Simulation summary

Crystal, Space group, System, Method, Result
NaScCl₄, Pbcn, -, r2SCAN+rVV10 and r2SCAN, "strongest IR peak position 275 cm⁻¹; integrated intensity of the strongest infrared absorption band 386 km/mol; infrared intensity sum 1443 km/mol; ωLO,max 387 cm⁻¹"
Ca5As4, Cmce, electrons, HSE06+SOC, "S (600 K, doping 1e+18 cm⁻³) -738 μV/K; S (600 K, doping 1e+19 cm⁻³) -552 μV/K; S (600 K, doping 1e+20 cm⁻³) -354 μV/K; S (600 K, doping 1e+21 cm⁻³) -151 μV/K"
Yb2O2(CN2), P-3m1, at 300 K, DFT (r2SCAN), median MFP of heat-carrying phonons 30 nm; median speed of heat-carrying phonons 2.6 km s⁻¹; median relaxation time of heat-carrying phonons 12 ps
YAgTeSe, P2₁, -, r2SCAN+rVV10 and r2SCAN, "strongest IR peak position 147 cm⁻¹; integrated intensity of the strongest infrared absorption band 230 km/mol; infrared intensity sum 1120 km/mol; ωLO,max 218 cm⁻¹"